First-principles data

W at the (10-13)[1-210] symmetric tilt grain boundary in hcp Ru, one solute atom per 0.67 nm² by r²SCAN (remark: this method missed its lab check) → segregation energy from a substitutional site in bulk Ru (negative if bound) (most stable site) -0.28 eV